DFT results

Formula  Symmetry  Functional  Average electron effective mass [m_e]
Na2AgSbS3  P2_1/m  r2SCAN  0.73
NaHSe  R3m  r2SCAN  0.29
Ba3PbS4  Pm-3m  r2SCAN  0.26
BaAg2S2  P-3m1  r2SCAN  0.23